First-principles data

Hf5Ru4Zn(101) surface (P4/mmm, No. 123), d_slab = 12.6 Å; hybrid DFT (HSE06); calculated band gap 0.00 eV